| compound | system | functional | remark | length of the shortest adsorbate-to-surface S-Mo bond [angstrom] | largest change in S–C bond distance upon adsorption [angstrom] | largest change in S–H bond distance upon adsorption [angstrom] | largest change in C–H bond distance upon adsorption [angstrom] |
|---|---|---|---|---|---|---|---|
| HexSH adsorbed on bare Mo(110) | molecular adsorption, coverage 0.89 nm⁻² | r2SCAN+rVV10 | at best metastable, as a reacted form is lower in r2SCAN+rVV10 | 2.43 | 0.025 | 0.021 | 0.020 |